Simulation summary

ordered PbZr0.5Ti0.5O3 (space group I4mm, tetragonal) | r2SCAN | net spin moment 0.00 μB/atom
CaTa4O11 (space group P6322, hexagonal) | r2SCAN | ρ_calc 7.58 g/cm³ | decomposition energy (negative if stable) -13 meV per atom | energy of cohesion 7.29 eV atom⁻¹ [observed: density 7.6 g/cm³ (X-ray density)]
Ba2YF7 (space group C2/c, monoclinic) | HSE06, on the structure from r2SCAN, of the electrons alone, at long wavelengths | HSE06 birefringence 0.011 | index of refraction calculated with HSE06 1.564
MgHg4S5 (space group I-4m2) | HSE06 | volume 25.3 Å³/atom
YSF (space group P63/mmc) | HSE06 | calculated minimum direct band gap 4.37 eV
Ba2Bi3 (space group Immm, orthorhombic) | r2SCAN | ρ_calc 7.61 g/cm³ | decomposition energy (negative if stable) -10 meV per atom | energy of cohesion 3.12 eV atom⁻¹ | density of states at the Fermi level 0.46 per eV per atom
rubidium metaphosphate (RbPO3) (space group Pnma, orthorhombic) | r2SCAN+rVV10 | net spin moment 0.00 μB/atom
ordered Mg0.75Hg0.25Te (space group P-43m, cubic) | r2SCAN+rVV10 | shear modulus 13 GPa | elastic modulus 35 GPa
Mg2MnF6 (space group P-31m, trigonal) | r2SCAN+U+rVV10 | E_form -3.53 eV atom⁻¹
Hf4BN3 (space group C2/m) | r2SCAN, intrinsic part, bands filled at 300 K | r2SCAN SHC -50 ħ/e S/cm | r²SCAN intrinsic SHC for a spin current polarized along its flow direction 160 ħ/e S/cm
Ag2CdSnTe3S (space group Cm, monoclinic) | r2SCAN | electron-phonon coupling strength calculated with r2SCAN at a hole concentration of 0.1 per atom 0.28 | logarithmic average phonon frequency ω_log at 0.1 holes per atom in r2SCAN 6.4 meV | Tc (anisotropic, r2SCAN, 0.1 holes/atom) 0.0 K | superconducting critical temperature Tc at a hole concentration of 0.1 per atom in r2SCAN 0.0 K
LiFeF3 (space group Cmc21, orthorhombic) | r2SCAN+U | net spin moment 0.00 μB/atom
ordered Mg0.5Cd0.25Zn0.25O (space group I-42m, tetragonal) | HSE06 | calculated minimum direct band gap 3.00 eV | bandgap calculated with spin–orbit coupling (SOC) 2.99 eV | ρ_calc 4.69 g/cm³ | decomposition energy (negative if stable) 76 meV per atom
(105)-oriented AgRuO4 surface (space group I41/a, tetragonal) | r2SCAN | vacuum work function 5.40 eV
Hf8N5 (space group P-4m2, tetragonal) | r2SCAN | bulk modulus B 213 GPa
Cd2CP2O6Cl2·5H2O (space group P-1, triclinic) | r2SCAN+rVV10 | calculated band gap Eg 4.49 eV
ScSbS3 (space group P21/m) | DD-RSH-CAM with spin-orbit coupling | calculated Eg^dir − Eg (DD-RSH-CAM) 0.42 eV
BaAg2SiSe4 (space group I222, orthorhombic) | r2SCAN | ρ_calc 5.46 g/cm³ | decomposition energy (negative if stable) -17 meV per atom | energy of cohesion 3.75 eV atom⁻¹ [observed: BaAg2SiSe4 (tetragonal, I-42m): density 5.631 g/cm³ (calculated from X-ray cell)]
Ti2CuSi4 (space group Cmcm, orthorhombic) | r2SCAN | net spin moment 0.00 μB/atom
weberite strontium pyroantimonate | HSEsol | net spin moment 0.00 μB/atom
ordered AgGa0.5Al0.5O2 (space group P-3m1, trigonal), temperature: 300, bands: hse06, carriers: holes, doping: 19 | r2SCAN's bands fitted to HSE06's (with spin-orbit coupling) | HSE06+SOC band gap of the bands used 2.41 eV
(102)-oriented AgZn2InS4 surface (space group I-42m, tetragonal) | r2SCAN | ionization potential 5.92 eV
Hf2TiN (space group Immm, orthorhombic) | Eliashberg theory (on r2SCAN's linear response, with PBEsol's spin-orbit correction) | r2SCAN electronic specific heat coefficient γ, including any spin-orbit correction 5.69 mJ/(mol K²) | anisotropic Eliashberg Tc (r2SCAN, with any spin-orbit correction) 0.0 K | dimensionless e-ph coupling constant 0.32 | superconducting critical temperature Tc from the isotropic Eliashberg equations 0.0 K | λ⟨ω²⟩ (r2SCAN, with any SOC correction) 271 meV² | ω_log (r2SCAN, with any SOC correction) 19.3 meV
Zr5Ga4 (space group P63/mcm, hexagonal) | PBEsol | E_form -0.60 eV atom⁻¹